Calculated properties

Within r2SCAN+U+rVV10, Pa6MnCl15 (#42) is found to have an electrons per atom (filled shells, Mn 3d) of 5.7, a band centre from the valence band top (filled shells, Mn 3d) of -2.18 eV, an electrons per atom (filled shells, Pa 6d) of 2.2, a band centre from the valence band top (filled shells, Pa 6d) of -4.03 eV, an electrons per atom (filled shells, Pa 5f) of 1.8 and a band centre from the valence band top (filled shells, Pa 5f) of -1.35 eV. Within r2SCAN+rVV10, TbHI2 (#160) is found to have an electrons per atom (filled shells, Tb 5d) of 2.0, an electrons per atom (filled shells, H 1s) of 1.2, a band centre from the valence band top (filled shells, H 1s) of -2.61 eV, an electrons per atom (filled shells, I 5p) of 5.2 and a band centre from the valence band top (filled shells, I 5p) of -1.93 eV. Within r2SCAN meta-GGA, In4RuY5 (#123) is found to have an electrons per atom (filled shells, Y 4d) of 2.1, a band centre from the Fermi level (filled shells, Y 4d) of -1.91 eV, an electrons per atom (filled shells, Ru 4d) of 7.5, a band centre from the Fermi level (filled shells, Ru 4d) of -1.84 eV, an electrons per atom (filled shells, In 5s) of 1.2 and a band centre from the Fermi level (filled shells, In 5s) of -5.80 eV. FrMnF4·2H2O (C2/c) was studied in r2SCAN+U, where its electrons per atom (filled shells, F 2p) equals 5.7 and its band centre from the valence band top (filled shells, F 2p) equals -3.38 eV. Na2PbTeSe (Cmcm) was studied in r2SCAN+rVV10, where its electrons per atom (filled shells, Pb 6s) equals 1.9, its band centre from the valence band top (filled shells, Pb 6s) equals -7.75 eV, its electrons per atom (filled shells, Pb 6p) equals 1.7, its electrons per atom (filled shells, Te 5s) equals 1.8, its band centre from the valence band top (filled shells, Te 5s) equals -10.64 eV and its electrons per atom (filled shells, Te 5p) equals 5.1. Within r2SCAN+rVV10, Bi3AgPd4Ba2 (#115) is found to have an electrons per atom (filled shells, Ba 5p) of 6.0, a band centre from the Fermi level (filled shells, Ba 5p) of -13.57 eV, an electrons per atom (filled shells, Pd 4d) of 9.5, a band centre from the Fermi level (filled shells, Pd 4d) of -2.80 eV, an electrons per atom (filled shells, Ag 4d) of 9.9 and a band centre from the Fermi level (filled shells, Ag 4d) of -4.52 eV. CoLaSi2 (#166) was studied in r2SCAN meta-GGA, where its electrons per atom (filled shells, La 5d) equals 2.3, its band centre from the Fermi level (filled shells, La 5d) equals -2.21 eV, its electrons per atom (filled shells, La 4f) equals 0.2, its band centre from the Fermi level (filled shells, La 4f) equals -1.68 eV, its electrons per atom (filled shells, Co 3d) equals 8.0 and its band centre from the Fermi level (filled shells, Co 3d) equals -1.81 eV. InPtCoSc (#216) was studied in r2SCAN meta-GGA, where its electrons per atom (filled shells, Sc 3d) equals 1.9, its band centre from the Fermi level (filled shells, Sc 3d) equals -2.44 eV, its electrons per atom (filled shells, Co 3d) equals 7.8, its band centre from the Fermi level (filled shells, Co 3d) equals -2.04 eV, its electrons per atom (filled shells, Pt 5d) equals 9.0 and its band centre from the Fermi level (filled shells, Pt 5d) equals -3.71 eV. Rh2LaGeSi (#107) was studied in r2SCAN meta-GGA, where its electrons per atom (filled shells, La 5d) equals 2.1, its band centre from the Fermi level (filled shells, La 5d) equals -2.90 eV, its electrons per atom (filled shells, La 4f) equals 0.2, its band centre from the Fermi level (filled shells, La 4f) equals -2.24 eV, its electrons per atom (filled shells, Rh 4d) equals 8.3 and its band centre from the Fermi level (filled shells, Rh 4d) equals -3.27 eV. Rh6PrGe4 (#187) was studied in r2SCAN meta-GGA, where its electrons per atom (filled shells, Ge 4p) equals 2.6 and its band centre from the Fermi level (filled shells, Ge 4p) equals -4.05 eV. Within r2SCAN+U, V5WP6O24 (#1) is found to have an electrons per atom (filled shells, V 3d) of 3.2, a band centre from the valence band top (filled shells, V 3d) of -2.06 eV, an electrons per atom (filled shells, W 5d) of 3.3, a band centre from the valence band top (filled shells, W 5d) of -6.44 eV, an electrons per atom (filled shells, P 3p) of 1.0 and a band centre from the valence band top (filled shells, P 3p) of -7.51 eV. Ga8Ag3Er3 (#71) was studied in r2SCAN meta-GGA, where its electrons per atom (filled shells, Ga 4p) equals 2.3 and its band centre from the Fermi level (filled shells, Ga 4p) equals -3.90 eV.